Q: What does r²SCAN+rVV10 give for anatase-phase TiO2 with 1 Be substituted for Ti and 2 H inserted interstitially in a cell of 16 formula units (lowest-energy configuration found, zero stress, space group P1) (remark: not checked against measurements)?
A: The effective coordination number of Be is 3, the largest displacement of Be from its ideal site is 1.00 Å, the largest displacement of O from its ideal site is 0.26 Å, the mean bond length of H is 0.983 Å, the shortest bond of H is 0.982 Å and the effective coordination number of H is 1.

Task: estimate the r²SCAN+rVV10 result for the P21/c monoclinic phase of HfO2 with Be dopants at 3.12% of cation sites and charge-neutralizing O vacancies at 1.56% of sites (relaxed lattice parameters and positions (zero stress), one Hf31BeO63 SQS, no configurational averaging).
Answer: effective coordination number of Be 3.0, mean bond length of Be 1.574 Å, effective coordination number of Hf 6.6, mean bond length of Hf 2.122 Å, effective coordination number of O 3.3 and mean bond length of O 2.095 Å

Q: What does r²SCAN+rVV10 give for the P21/c monoclinic phase of ZrO2 with Be dopants at 3.12% of cation sites and charge-neutralizing O vacancies at 1.56% of sites (on a (001) polar-phase template at -2% epitaxial strain, in its own energetically favored orientation, one Zr31BeO63 quasirandom configuration)?
A: The effective coordination number of Be is 3.0, the mean bond length of Be is 1.563 Å, the effective coordination number of Zr is 6.6, the mean bond length of Zr is 2.123 Å, the effective coordination number of O is 3.2 and the mean bond length of O is 2.094 Å.

Q: What does r²SCAN+rVV10 give for wurtzite BeO with Mg on 4.17% of the cation sites (stress-free, one quasi-random Be46Mg2O48 cell)?
A: The effective coordination number of Be is 4.0, the mean bond length of Be is 1.648 Å, the effective coordination number of Mg is 4.0, the mean bond length of Mg is 1.868 Å, the effective coordination number of O is 3.9 and the mean bond length of O is 1.651 Å.

Task: estimate the r²SCAN+rVV10 result for charge-compensated Be-doped tetragonal HfO2 (P42/nmc) with Be on 3.12% of cation sites and vacancies on 1.56% of O sites (on a (001) polar-phase template at -2% epitaxial strain, in its own energetically favored orientation, one Hf31BeO63 quasirandom configuration) (remark: the tetragonal cell is distorted, and is tetragonal only on average).
Answer: effective coordination number of Be 3.9, mean bond length of Be 1.659 Å, effective coordination number of Hf 6.6, mean bond length of Hf 2.120 Å, effective coordination number of O 3.3 and mean bond length of O 2.097 Å